Formula & Case & Functional & Remark & Bulk-to-segregation-site energy difference for the solute, substitutional in bulk NiAl as reference (negative = exothermic segregation) [eV] \\
\hline
P_Al substitutional defect at the Σ7 (321)[$\bar{1}$11] symmetric tilt GB in NiAl (CsCl type) & substituted for Al where the boundary is most open, one solute atom per 0.92 nm² of grain boundary & r2SCAN meta-GGA & not checked against measurements & -0.19 \\